Calculated properties

When an O atom (bonded to 1 In, 2 Ga and 1 Zn at 1.88 to 2.19 Å) in amorphous InGaZnO4 (defect-free, quenched sample 6) is calculated with HSE06 on r2SCAN geometries (remark: such values missed their lab check; a learned potential made the glass), the quadrupole coupling C_Q of ¹⁷O is -2.29 MHz.